Computed values

DFT (r2SCAN) predicts that a (101)-oriented Zr8O3N2 surface [C2/m] has a specific surface energy of 1.68 J/m2.
r2SCAN+rVV10 predicts that a (001)-oriented In3AgAs2Se2 surface [P-4m2] has a specific surface energy of 0.31 J/m2.
DFT (r2SCAN) gives a (11-1)-oriented Ga3InN4 surface [Cm] a specific surface energy of 1.63 J/m2.
DFT (r2SCAN) predicts that a (102)-oriented SnMgAsP surface [I212121] has a specific surface energy of 0.74 J/m2.
DFT (r2SCAN) gives a (101)-oriented Ga2Cu2Te3S surface [C2] a specific surface energy of 0.39 J/m2.
DFT (r2SCAN) gives a (210)-oriented Ti6ON2 surface [P42/mnm] a specific surface energy of 2.25 J/m2.
r2SCAN+rVV10 predicts that a (11-23)-oriented Rh3HoSi7 surface [R-3c] has a specific surface energy of 1.69 J/m2.
DFT (r2SCAN) gives a (210)-oriented CsCl-type RuZr surface a specific surface energy of 2.47 J/m2.
DFT (r2SCAN) gives the (332) surface of CoSn2 [I4/mcm] a specific surface energy of 0.82 J/m2.
DFT (r2SCAN) predicts that a (230)-oriented wurtz-stannite HgAg2GeS4 surface (remark: perhaps lowered by a distortion) has a specific surface energy of 0.25 J/m2.
DFT (r2SCAN) predicts that a (0001)-oriented Mo4Nb surface [R-3m] has a specific surface energy of 3.10 J/m2.
DFT (PBEsol) gives a (001)-oriented Zr2InTe4 surface [P2/m] a specific surface energy of 0.12 J/m2.